Simulation summary

DFT-r2SCAN run on MgVRhIr (P4mm, No. 99) finished: avg. Im ε_inter for λ from 800 to 2500 nm = 32
r²SCAN+rVV10 run on Fr₂Rb₂OAt₂ (I4/mmm, No. 139) finished: mean Bader charge on francium atoms = 0.76 e, mean Bader charge on rubidium atoms = 0.78 e, mean Bader charge on oxygen atoms = -1.50 e, mean Bader charge on astatine atoms = -0.79 e
DFT-r2SCAN run on LaLuS₃ (Cmcm, No. 63) finished: electron density-of-states effective mass = 0.56 m0, effective density of states in the conduction band at 300 K = 1.1e+19 cm^-3, energy separation between the two lowest conduction bands = 0.73 eV, hole effective mass = 0.65 m0, density-of-states mass md* for holes = 0.76 m0, Nv at 300 K = 1.6e+19 cm^-3
DFT-r2SCAN run on Y₂CoIr (Fm-3m, No. 225) finished: ħω_p (intraband, unscreened) = 3.55 eV, lowest-energy plasmon = 11.05 eV, solar absorptivity of the opaque material = 47 %, VLT (10 nm film) = 26 %, avg. Im ε_inter for λ from 800 to 2500 nm = 26